Simulation summary

We ran ωB97X-D3(BJ) on the gas-phase abstraction reaction of Nb(CH$_3$)$_3$Cl$_2$ with CH$_3$ to give Nb(CH$_2$)(CH$_3$)$_2$Cl$_2$ and CH$_4$ and found that its d(C–H) of the new bond in the second product is 1.10 Å, its Mayer bond order between the newly bonded C and H atoms in the second product is 1.00 and its q(C) (Hirshfeld, second product) is -0.17 e.